transition-state theory on optB88-vdW//r2SCAN+rVV10 (no better than guessing on published processes) predicts that the initial uptake of (cyclopentadienyl)tris(dimethylamido)hafnium after the inhibitor butylphosphonic acid (100 Pa; a layer with a one-molecule gap in each cell wherever it stays) on clean Cu(111) vs. amorphous SiO₂ with 4.1 OH/nm² (gas-phase precursor at a pressure of 10 Pa) (remark: r2SCAN+rVV10 missed its lab check on sticking probabilities; first steps on ideal surfaces, not a film's selectivity; one patch of a glass that a learned potential made; the slab has a lower form; this approach missed its lab check on selectivity; uptake on Cu(111) is rough; uptake on SiO2 may be too high) has a log10 of the uptake rate on Cu(111) over that on SiO2 (150 °C) of -19.2, a log10 of the uptake rate on Cu(111) over that on SiO2 (250 °C) of -16.8 and a log10 of the uptake rate on Cu(111) over that on SiO2 (350 °C) of -15.1.